Calculated properties

We ran HSE on VSbO$_{2}$F$_{6}$ (No. 38) and found that its theoretical band gap is 4.8 eV.
When CaMg$_{2}$Al$_{6}$O$_{12}$ (calcium magnesium aluminum oxide) (No. 174) is calculated with HSE, the theoretical band gap is 5.2 eV.
We ran r²SCAN on intermetallic W$_{3}$Ga (No. 51) and found that its theoretical band gap is 0.0 eV.
When NaLiTe (Pnma) is calculated with DD-r²SCANH with spin-orbit coupling, the theoretical band gap is 3.9 eV.
We ran r²SCAN+rVV10 on NH4InSeS (C2) and found that its theoretical band gap is 2.2 eV.
We ran r²SCAN on PbPtTe (lead platinum telluride) (No. 198) and found that its theoretical band gap is 0.0 eV.
We ran r²SCAN+rVV10 on CsMo$_{3}$Te$_{3}$ (cesium molybdenum telluride) (No. 176) and found that its theoretical band gap is 0.0 eV.
We ran HSE on Ba4Sb2Te (I-42d) and found that its theoretical band gap is 1.6 eV.
We ran HSE on Al$_{16}$Ga$_{8}$In$_{7}$SbO$_{48}$ (No. 3) and found that its theoretical band gap is 3.0 eV.
We ran HSE on UB2O6 (C2/c) and found that its theoretical band gap is 4.8 eV.
When Ge17Se2 (R-3m) is calculated with HSE, the theoretical band gap is 0.7 eV.
We ran HSE on SrTiV$_{2}$O$_{8}$ (strontium titanium vanadium oxide) (No. 12) and found that its theoretical band gap is 3.8 eV.
We ran r²SCANh on HfBa$_{23}$N$_{8}$F$_{24}$ (No. 8) and found that its theoretical band gap is 1.3 eV.
When FeCuSiS$_{4}$ (No. 82) is calculated with HSE, the theoretical band gap is 1.9 eV.
We ran r²SCAN+rVV10 on MgPt$_{3}$TlSb (magnesium platinum thallium antimonide) (No. 194) and found that its theoretical band gap is 0.0 eV.
When ordered Ba$_{0.8}$Sr$_{0.2}$O (No. 87) is calculated with an optimally tuned hybrid with spin-orbit coupling, the theoretical band gap is 4.2 eV.
We ran DD-RSH-CAM with spin-orbit coupling on Ag$_{2}$KSbS$_{4}$ (No. 121) and found that its theoretical band gap is 2.0 eV.
We ran HSE on Si5O4Se6 (I-4) and found that its theoretical band gap is 3.7 eV.
When TlLa$_{11}$Nb$_{4}$O$_{28}$ (thallium lanthanum niobium oxide) (No. 1) is calculated with HSE, the theoretical band gap is 4.4 eV.
When La$_{4}$W$_{5}$ReO$_{24}$ (lanthanum tungsten rhenium oxide) (No. 1) (ISPIN = 1) is calculated with HSE, the theoretical band gap is 0.3 eV.
When CaAg7BeIn23As16Se16 (P1, no. 1) is calculated with HSEsol, the theoretical band gap is 0.6 eV.
When Li$_{2}$SiN$_{2}$ (No. 122) is calculated with HSE, the theoretical band gap is 5.1 eV.
We ran DD-RSH-CAM with spin-orbit coupling on Zn2GeSiAs4 (I-4) and found that its theoretical band gap is 1.4 eV.
We ran r²SCAN+U on Mo$_{31}$SiO$_{47}$N (No. 1) and found that its theoretical band gap is 2.8 eV.
When Nb$_{2}$SnB$_{2}$ (niobium tin boride) (No. 71) is calculated with r²SCAN, the theoretical band gap is 0.0 eV.
When CsLaY$_{2}$F$_{10}$ (cesium lanthanum yttrium fluoride) (No. 139) is calculated with HSE, the theoretical band gap is 9.3 eV.
We ran HSE06+D3 on Pb$_{3}$CdI$_{8}$ (lead cadmium iodide) (No. 186) and found that its theoretical band gap is 3.0 eV.
We ran HSEsol on SnBe$_{7}$Cu$_{16}$GeSi$_{7}$Te$_{32}$ (No. 111) and found that its theoretical band gap is 0.3 eV.
We ran HSE06 with spin-orbit coupling on BaPdS (Cmcm) and found that its theoretical band gap is 0.8 eV.
When VSbO$_{4}$ (No. 15) is calculated with r²SCAN+D4, the theoretical band gap is 2.1 eV.
When K$_{2}$Pt$_{2}$Te (potassium platinum telluride) (No. 69) is calculated with r²SCAN+rVV10, the theoretical band gap is 0.0 eV.
When cubic perovskite MgTlF$_{3}$ is calculated with HSE, the theoretical band gap is 5.2 eV.